First-principles data

According to HSE06, vanadium (V, which isn't a vacancy) on Si's site in diamond cubic Si (Fd-3m) has a shortest V–Si bond length, q = 0 of 2.47 Å and a vanadium displacement from the lattice site in the 0 charge state of 0.31 Å.